DFT results

Mo3Al (Pm-3n), K migration by the vacancy mechanism, on Mo's site, paired with a vacancy of Mo by r²SCAN => K magnetic moment at the saddle point 0 Bohr magnetons, saddle-point relaxation volume 10.3 Å3, d_min(K-Mo) at the TS 2.50 angstrom, d_min(K-Al) at the TS 2.77 angstrom